First-principles data

Formula, Symmetry, Functional, Result
Rb3NiO2(O2)2, "C2/c, No. 15", r2SCAN+U, density 3.35 g/cm³; energy above competing phases 39 meV/atom
Ba3Nb2Mo2O12, "P4/mmm, No. 123", r2SCAN, density 6.26 g/cm³; energy above competing phases 51 meV/atom; cohesive energy 6.22 eV/atom; states at Fermi level 0.34 per eV per atom